DFT results

InCuCo2 [P4/mmm]
functional: MACE-MPA-0 (machine-learned potential)
remark: doubtful: it relaxed to a cell whose proportions differ from the given one's by over 8%
atomic volume: 13.5 Å^3/atom

Ag8ScZr [C2/m]
functional: DFT (LDA)
DOS within ~0.2 eV of E_F: 0.499 states/eV per atom